Task: estimate the r²SCAN result for ordered K₀.₅Na₀.₅TlI₂ (space group #10).
Answer: ⟨d_NN⟩ (I site, 6-fold coordination) 3.470 Å

Q: What does r²SCAN give for stannite copper manganese tin selenide (space group #121)?
A: The wavenumber of the lowest-lying optical phonon at the Brillouin zone centre (negative if imaginary) is 54.72 cm-1.

Q: What does M11-L give for V₃Ru (space group #225)?
A: The calculated bandgap energy is 0.00 eV.

Q: What does HSE06 give for Hf₃Si₂ (space group #127) (-1% (110) biaxial strain)?
A: The calculated bandgap energy is 0.00 eV.

Task: estimate the PBEsol result for TaNbAs2 (space group Pc).
Answer: shear sound speed (polycrystalline) 3.114 km/s and Debye temperature Θ_D from the average sound velocity 400.4 K

Task: estimate the PET-MAD-S 1.6+D3(BJ) (machine-learned potential) result for ZnAl₂ZrN₄ (space group #6).
Answer: enthalpy of formation -1.31 eV atom⁻¹

Task: estimate the PBEsol result for Be₅Pt (space group #216) (under +2.25% shear between [001] and [110]) (remark: without LO-TO splitting).
Answer: highest phonon wavenumber at q = 0 (without LO–TO splitting) 891 cm-1

Q: What does HSE06 give for ordered Sn₀.₅Si₀.₅O₂ (space group #17)?
A: The electron band mass is 0.64 m_e.

Q: What does PBEsol give for ordered SrS₀.₅Se₀.₅ (space group #166)?
A: The relative energy E_rel (reference: P4/mmm structure) is -8.73 meV per atom.

Task: estimate the r²SCAN result for ordered MgBeS₀.₅Se₁.₅ (space group #156).
Answer: electron band mass 0.26 m_e

Task: estimate the r²SCAN result for rock salt cadmium monosulfide (-0.5% (110) biaxial strain).
Answer: strain-induced change in total energy 0.456 meV per atom and average in-plane normal stress (+ tensile, − compressive) -0.720 GPa

Q: What does HSE06 give for ordered Ba₀.₈Ca₀.₂S (space group #139)?
A: The calculated lowest direct bandgap is 3.058 eV.